DFT results

Task: estimate the r2SCAN+rVV10 result for Ba2Pt (P-3m1).
Answer: interband ε2 (0.5 eV) 29, interband ε2 (0.75 eV) 21, interband ε2 (1 eV) 15, interband ε2 (1.25 eV) 15, interband ε2 (1.5 eV) 11 and interband ε2 (2 eV) 6.9

Task: estimate the r2SCAN result for Sc2MgTiC (P4/mmm).
Answer: interband ε2 (0.5 eV) 30, interband ε2 (0.75 eV) 22, interband ε2 (1 eV) 21, interband ε2 (1.25 eV) 21, interband ε2 (1.5 eV) 15 and interband ε2 (2 eV) 17

Task: estimate the r2SCAN result for Sc4As3Te (Cmmm).
Answer: interband ε2 (3 eV) 11 and interband ε2 (5 eV) 8.8

Task: estimate the r2SCAN result for WMnCo2 (P4/mmm).
Answer: interband ε2 (0.5 eV) 33, interband ε2 (0.75 eV) 20, interband ε2 (1 eV) 22, interband ε2 (1.25 eV) 19, interband ε2 (1.5 eV) 20 and interband ε2 (2 eV) 22

Q: What does r2SCAN give for ZrNiRhZn (I-4m2)?
A: The interband ε2 (0.5 eV) is 21, the interband ε2 (0.75 eV) is 33, the interband ε2 (1 eV) is 34, the interband ε2 (1.25 eV) is 27, the interband ε2 (1.5 eV) is 26 and the interband ε2 (2 eV) is 19.

Q: What does r2SCAN give for La8RhIr3Au3 (R-3m)?
A: The interband ε2 (0.5 eV) is 69, the interband ε2 (0.75 eV) is 30, the interband ε2 (1 eV) is 25, the interband ε2 (1.25 eV) is 25, the interband ε2 (1.5 eV) is 25 and the interband ε2 (2 eV) is 13.

Task: estimate the r2SCAN result for CaPdZn3 (Cmcm).
Answer: interband ε2 (3 eV) 7.9 and interband ε2 (5 eV) 3.9

Task: estimate the r2SCAN result for Ir3PtGe4 (Pm).
Answer: interband ε2 (3 eV) 15 and interband ε2 (5 eV) 12